Computed values

amorphous In-Ga oxide (In:Ga = 1:5), Ga atom (bonded to 4 O; 2.60 Å from the defect) at interstitial H (charge +1; as a hydroxyl; nearest metals Ga at 2.5 Å, Ga at 2.6 Å, In at 2.8 Å, Ga at 2.8 Å and In at 2.9 Å)
functional: r2SCAN
remark: such values missed their lab check; a learned potential made the glass
⁷¹Ga QCC (C_Q): -28.3 MHz
EFG asymmetry parameter η: 0.31